First-principles data

r²SCAN ΔSCF on r²SCAN+rVV10 geometries predicts that an N atom (in C2CoNO3; bonded to O and Co) of the adsorbed product of the step Co(CO)3(NO) → Co(CO)2(NO)* + CO on (0001) face of beta-Si₃N₄ bearing 6.0 NH₂ and 6.0 NH species per square nanometre (coverage 0.67 × 10¹⁴ cm⁻²) (remark: not checked against measurements; the product may have lower forms) has a N 1s initial-state CLS relative to the N bonded to O and Co in the free Co(CO)₃(NO) molecule of -2.17 eV.